Within HSEsol, Sc8P4Se3S (Fmm2) (remark: doubtful: it includes the strain energy of another functional's geometry) is found to have a ΔH_mix relative to Sc2PSe (Pmmn) and Sc2PS (Pmmn) of 3.388 meV atom⁻¹.
Sc8P4SeS3 (Fmm2) was studied in HSEsol (remark: doubtful: it includes the strain energy of another functional's geometry), where its ΔH_mix relative to Sc2PSe (Pmmn) and Sc2PS (Pmmn) equals 3.349 meV atom⁻¹.